Computed values

[HSE] Cr2Ta [Fd-3m, no. 227], Sc_Ta center, 1 in 8: density of states within about 0.4 eV of the Fermi level = 0.488 states/eV per atom
[r²SCAN] GaRh5S8 [I-4m2, no. 119]: lattice constant a = 6.990 Å, lattice constant c = 9.885 Å
[HSE] Sc2AsTe [P63/mmc, no. 194]: density of states within about 0.4 eV of the Fermi level = 0.396 states/eV per atom
[HSE] TlRuF6 [R-3m, no. 166], (11-20) surface, 11.5 Å film: largest spin moment on one atom = 2.272 μB